r2SCAN+rVV10 predicts that I4/mcm BaTe2(100) on P63mc CdSe(10-10) has a W_sep of 0.837 J m⁻², a minimum interfacial distance of 2.79 Å and a dipole-induced potential shift at the interface of -0.302 eV.
r2SCAN+rVV10 gives hexagonal molybdenum phosphide (10-11) on a hexagonal ruthenium(10-11) substrate, fit 3 a W_sep of 4.90 J m⁻², a minimum interfacial distance of 2.36 Å and a junction contact potential of -0.799 eV.
r2SCAN+rVV10 gives orthorhombic potassium trisulfide (110) on an orthorhombic rubidium trisulfide (110) substrate a W_sep of 0.543 J m⁻², a minimum interfacial distance of 3.16 Å and a dipole-induced potential shift at the interface of 0.265 eV.
r2SCAN+rVV10 predicts that cubic YNiBi(110) on a cubic lanthanum hafnate (110) substrate has a W_sep of 0.866 J m⁻², a minimum interfacial distance of 1.95 Å and a dipole-induced potential shift at the interface of 1.68 eV.
r2SCAN+rVV10 gives B2 SmRh(110) on a trirutile-type magnesium bismuthate (110) substrate (remark: this method failed a lab check: work of separation) a W_sep of 5.93 J m⁻².
r2SCAN+rVV10 predicts that Fm-3m Al(111) on I4/mmm NbGa3(112), fit 3 has a W_sep of 2.30 J m⁻², a minimum interfacial distance of 2.73 Å and a junction contact potential of -0.266 eV.
r2SCAN+rVV10 predicts that cubic Laves phase NdMg2(111) on a face-centered cubic gold(111) substrate has a W_sep of 2.86 J m⁻², a minimum interfacial distance of 2.66 Å and a junction contact potential of -1.95 eV.
r2SCAN+rVV10 gives Fdd2 Sr3As4(110) on C2/m Ga2O3(100), fit 2 a W_sep of 0.594 J m⁻², a minimum interfacial distance of 2.42 Å and a dipole-induced potential shift at the interface of -0.810 eV.
r2SCAN+rVV10 predicts that monoclinic molybdenum dioxide (010) on a rhombohedral Te4O9(0001) substrate (remark: this method failed a lab check: work of separation) has a W_sep of 0.315 J m⁻².
r2SCAN+rVV10 predicts that cubic magnesium selenide (100) on a tetragonal barium titanate (100) substrate, fit 3 has a W_sep of 0.786 J m⁻², a minimum interfacial distance of 2.05 Å and a dipole-induced potential shift at the interface of 0.238 eV.
r2SCAN+rVV10 gives Fm-3m Cu(111) on F-43m CdSe(110), fit 2 (remark: this method failed a lab check: work of separation) a W_sep of 1.16 J m⁻².
r2SCAN+rVV10 gives Fe2P-type palladium silicide (10-10) on a hexagonal Y5Ge3(10-10) substrate a W_sep of 3.10 J m⁻², a minimum interfacial distance of 2.46 Å and a junction contact potential of 1.68 eV.
r2SCAN+rVV10 predicts that body-centered cubic niobium(110) on a body-centered cubic lithium(110) substrate has a W_sep of 1.89 J m⁻², a minimum interfacial distance of 2.80 Å and a junction contact potential of 1.47 eV.
r2SCAN+rVV10 gives hexagonal cadmium(0001) on a cubic hafnium oxide (111) substrate (remark: this method failed a lab check: work of separation) a W_sep of 0.458 J m⁻².
r2SCAN+rVV10 predicts that cubic iron(II,III) oxide (111) on a hexagonal cadmium(0001) substrate has a W_sep of 1.11 J m⁻², a minimum interfacial distance of 2.31 Å and a junction contact potential of 1.35 eV.
r2SCAN+rVV10 gives hexagonal silver cobalt oxide (10-12) on a tetragonal copper indium diselenide (101) substrate a W_sep of 1.22 J m⁻², a minimum interfacial distance of 1.84 Å and a dipole-induced potential shift at the interface of 0.302 eV.
r2SCAN+rVV10 gives hexagonal sodium antimonide (10-10) on an orthorhombic perovskite yttrium scandate (110) substrate a W_sep of 1.16 J m⁻², a minimum interfacial distance of 2.21 Å and a dipole-induced potential shift at the interface of 0.0325 eV.
r2SCAN+rVV10 gives Pm-3m BaMoO3(110) on Im-3m W(110), fit 3 a W_sep of 2.46 J m⁻², a minimum interfacial distance of 1.99 Å and a junction contact potential of -1.21 eV.
r2SCAN+rVV10 predicts that B2 NdZn(110) on a rhombohedral boron(01-12) substrate (remark: this method failed a lab check: work of separation) has a W_sep of 3.11 J m⁻².
r2SCAN+rVV10 predicts that the interface between cobalt aluminide (110) and titanium nitride (001) has a W_sep of 2.06 J m⁻², an interfacial work of adhesion (bounded above by 2γ of the metal) of 2.06 J m⁻², an equilibrium wetting angle θeq of 103 degrees and an interface spacing of 2.20 Å.
r2SCAN+rVV10 predicts that P-3m1 Ge2Sb2Te5(0001) on R-3m MgB9N(10-11) has a W_sep of 1.18 J m⁻², a minimum interfacial distance of 2.30 Å and a dipole-induced potential shift at the interface of -0.161 eV.
r2SCAN+rVV10 predicts that sulvanite-type copper tantalum telluride (110) on a tetragonal bismuth oxyselenide (103) substrate has a W_sep of 0.601 J m⁻², a minimum interfacial distance of 1.93 Å and a dipole-induced potential shift at the interface of 0.523 eV.
r2SCAN+rVV10 gives cubic lead titanate (110) on a tetragonal copper gallium diselenide (110) substrate a W_sep of 1.14 J m⁻², a minimum interfacial distance of 1.86 Å and a dipole-induced potential shift at the interface of -1.53 eV.
r2SCAN+rVV10 gives the interface between calcium(001) and C-terminated Ti3AlC(111) a W_sep of 2.17 J m⁻², an interfacial work of adhesion (bounded above by 2γ of the metal) of 1.10 J m⁻², an equilibrium wetting angle θeq of 0 degrees and an interface spacing of 1.63 Å.
r2SCAN+rVV10 predicts that trigonal tin disulfide (0001) on a cubic gallium nitride (111)A substrate has a W_sep of 1.22 J m⁻², a minimum interfacial distance of 1.67 Å and a dipole-induced potential shift at the interface of 0.460 eV.
r2SCAN+rVV10 predicts that cubic vanadium nitride (100) on a zinc-blende boron nitride (100) substrate (remark: this method failed a lab check: work of separation) has a W_sep of 1.50 J m⁻².
r2SCAN+rVV10 predicts that half-Heusler TmNiSb(100) on a cubic germanium(100) substrate has a W_sep of 1.79 J m⁻², a minimum interfacial distance of 2.23 Å and a dipole-induced potential shift at the interface of -0.694 eV.
r2SCAN+rVV10 predicts that hexagonal Ba4Ta2O9(10-12) on a titanium dioxide (110) [P4_2/mnm] substrate has a W_sep of 0.965 J m⁻², a minimum interfacial distance of 1.84 Å and a dipole-induced potential shift at the interface of -1.89 eV.
r2SCAN+rVV10 gives monoclinic gallium(III) selenide (010) on a cubic barium oxide (100) substrate a W_sep of 0.819 J m⁻², a minimum interfacial distance of 1.83 Å and a dipole-induced potential shift at the interface of 2.50 eV.
r2SCAN+rVV10 gives Pm-3m CsBr(110) on P63/mmc MoTe2(0001) a W_sep of 0.243 J m⁻², a minimum interfacial distance of 3.76 Å and a dipole-induced potential shift at the interface of -0.353 eV.
r2SCAN+rVV10 predicts that cubic cadmium selenide (100) on a rhombohedral LiRhO2(10-14) substrate has a W_sep of 1.08 J m⁻², a minimum interfacial distance of 2.34 Å and a dipole-induced potential shift at the interface of 0.280 eV.
r2SCAN+rVV10 gives Cmc21 ZrGeTe4(010) on P-4m2 AlInP2(100) [zincblende (110)] a W_sep of 0.362 J m⁻², a minimum interfacial distance of 2.95 Å and a dipole-induced potential shift at the interface of -0.751 eV.